DFT results

formula & space group & case & theory & atomic volume [Å3/atom] \\
\hline
Y2LuAuZn2 & P-3m1 & - & HSE12 & 23 \\
Mg2Ru3In & Cmmm & - & r2SCAN & 15 \\
TaMoVCrC2 & P4mm & +2% uniaxial strain along [110] & r2SCAN & 12 \\
tetragonal HfTi2Hg3 & P4/mmm, No. 123 & - & HSE06 & 19 \\
Pb4S3Se & Pmmm & - & PBEsol & 26 \\
Nb5VMo2 & C2 & - & SOGGA & 16 \\
monoclinic CuHg2GaSe3S & Cm, No. 8 & - & PET-OMat-S (machine-learned potential) & 25 \\
monoclinic NaLi2Tl2Br5 & Cm, No. 8 & - & PET-MAD-S 1.6 (machine-learned potential) & 29 \\
tetragonal CuAu2In & P4/mmm, No. 123 & - & MS0 & 16 \\
1T-HfS2 & - & - & PET-OMat-S+D3(BJ) (machine-learned potential) & 21 \\
tetragonal Hf2WIn & P4/mmm, No. 123 & - & vdW-DF3-opt2 & 20 \\
cubic RuZnGaAl & F-43m, No. 216 & - & LDA & 13 \\
tetragonal AgMn2InTe4 & I-42m, No. 121 & under biaxial strain of +1.5% in the (001) plane & r2SCAN & 33 \\
tetragonal ZnHg4S4Te & I-4, No. 82 & - & r2SCAN & 26 \\
monoclinic Be4Si3CN8 & C2, No. 5 & - & rMS-RPBEl & 8 \\
MoCu & Pmma & - & PBEsol & 13 \\
hexagonal V4GaC2As & P-6m2, No. 187 & - & SOGGA & 11 \\
monoclinic Cs2MoO2S2 & C2/c, No. 15 & - & PBEsol & 28 \\
triclinic HfNb3PdIn & P1, No. 1 & - & r2SCAN & 18 \\
hexagonal BaPd2Cu3 & P6/mmm, No. 191 & - & SG4 & 17 \\
orthorhombic TaCuGaAl & Pmmm, No. 47 & - & HSE12s & 15 \\
orthorhombic Cu2SiS3 & Cmc21, No. 36 & ε_[100] = -1%, uniaxial & LDA & 17 \\
trigonal Hf2Zr3N4 & P-3m1, No. 164 & - & OFR2 & 13 \\
AlLa & Pm-3m & - & AM05 & 26 \\